Simulation summary

Crystal  System  Theory  Remark  lg θeq for molecular adsorption at 400 °C, with no reactions considered
a-SiO2 with a surface OH coverage of 4.1 per nm²  MoO2Cl2 adsorbed on a full inhibitor layer of butyl(dimethylamino)dimethylsilane (bound by SiMe2(nBu)(NMe2) + H* → SiC6H15* + C2H7N; 2.1 per nm²), less one molecule per cell,, 1.45 nm² periodic slab, gas held at 10 Pa  transition-state theory on optB88-vdW//r²SCAN+rVV10  not checked against measurements; one patch of a glass that a learned potential made; the slab has a lower form; with estimated vibrations  -7.8